According to r2SCAN molecular dynamics, the recoil ejection of MoF from the surface of clean Mo(110) + 4.8 F/nm² (outward-normal kick to the whole MoF group incl. shared ligands, 10 Mo-Mo, 1 Mo-F and 2 F-Mo bonds to the surface, Mo 1.37 Å below the highest atom, 0.84 nm² cell, 0 K, single trajectory at 9.81 eV recoil) has a rise of the MoF (at 14.33 fs) of 0.56 Å, a rise of the MoF (at 29.41 fs) of 1.07 Å, a rise of the MoF (at 46.13 fs) of 1.57 Å, a rise of the MoF (at 63.99 fs) of 2.04 Å, a rise of the MoF (at 86.7 fs) of 2.55 Å and a rise of the MoF (at 112.85 fs) of 3.04 Å.